{"compound": "Ba₂TiSnO₆", "space_group": "No. 123", "system": "(001) in-plane biaxial strain of -1.2%", "method": "PET-MAD-S 1.6 (machine-learned potential)", "E_strained − E_unstrained [meV per atom]": 4.121, "avg. in-plane stress (+ = tension) [GPa]": -4.158}